DFT results

According to r2SCAN+rVV10//rev-vdW-DF2, the bond scission of adsorbed RuCl2(CO)3 that gives RuCl(CO)3* and Cl* on ruthenium (0001) (remark: the same calculation in rev-vdW-DF2 missed its lab check; it probably has a faster way to split; further bonds break past the saddle) has an activation barrier from the adsorbed reactant of 0.02 eV and an energy of the transition state relative to the gas-phase reactant of -5.35 eV.

At the RPBE//rev-vdW-DF2 level, the reaction Al(acac)(CH3)* → Al(acac)* + CH3* on Al-terminated θ-CuAl2(001) precovered with 10.9 O per nm² (1.46 nm² cell, acac: acetylacetonate) (remark: the surface itself rearranges; the layer rearranges into a lower form than its reference; the layer has a lower arrangement that the search missed; the barrier may be too high, as the path starts above the reactants' lowest state; counts from the reactant's rearranged layer; the top may be too high, as its layer is in a higher form than the reactant's; may include a further rebuilding of the surface; the path may rise further; only an estimate, as no saddle converged) shows an activation barrier from the adsorbed reactant of 3.14 eV.

At the RPBE//rev-vdW-DF2 level, the reaction Mo(N(CH3)2)4(NH2)* → Mo(N(CH3)2)3(NH2)* + N(CH3)2* on Mo/N-terminated β-Mo2N(001) shows an activation barrier from the adsorbed reactant of 0.02 eV.

According to RPBE//rev-vdW-DF2, the reaction Mo((CH3)3CN)2(N(CH3)2)2* → Mo((CH3)3CN)2(CH3NCH2)(N(CH3)2)* + H* on Si-terminated hexagonal MoSi2(10-11) (remark: further bonds break past the saddle; the reactant is unbound in this method, so this means little) has an activation barrier from the adsorbed reactant of 1.32 eV.

At the r2SCAN+rVV10//rev-vdW-DF2 level, the reaction Ni(CH2CHCH2)(Cp)* → Ni(CH2CHCH2)* + (Cp)* on Ni/Si-terminated NiSi(111) precovered with 2.6 Si per nm² (1.16 nm² cell) (remark: the same calculation in rev-vdW-DF2 missed its lab check on clean surfaces' barriers; DFT didn't follow the whole path) shows an activation barrier from the adsorbed reactant of 0.98 eV and an energy of the transition state relative to the gas-phase reactant of -0.90 eV.

At the RPBE//rev-vdW-DF2 level, the reaction Ta(N(CH3)2)3(NH2)* → Ta(N(CH3)2)2(NH2)* + N(CH3)2* on N-terminated ε-TaN(10-11) shows an activation barrier from the adsorbed reactant of 0.38 eV.

At the r2SCAN+rVV10//rev-vdW-DF2 level, the bond scission of adsorbed CHC(O)CF(O)O that gives CHC(O)CFO* and O* on copper (111) (remark: the same calculation in rev-vdW-DF2 missed its lab check) shows an activation barrier from the adsorbed reactant of 0.35 eV.

At the optB88-vdW//rev-vdW-DF2 level, NiAl(110), Al/Ni-terminated: CO* → C* + O* (remark: the same calculation in rev-vdW-DF2 missed its lab check) shows an activation barrier from the adsorbed reactant of 1.53 eV and an energy of the transition state relative to the gas-phase reactant of 0.30 eV.